Calculated properties

Task: estimate the LAK on r2SCAN geometries result for an O atom (bonded to 1 Ga and 3 Zn; 2.87 Å from the defect) at an O vacancy holding two H (charge +2; as one H on metal and a hydroxyl; the missing O was bonded to 3 In and 1 Zn; nearest metals Zn at 1.7 Å, In at 2.2 Å, In at 2.3 Å, In at 2.5 Å and Zn at 3.0 Å) in amorphous InGaZnO4 (remark: such values missed their lab check; a learned potential made the glass; the sign means little, as η is near 1).
Answer: quadrupole coupling C_Q of ¹⁷O -1.83 MHz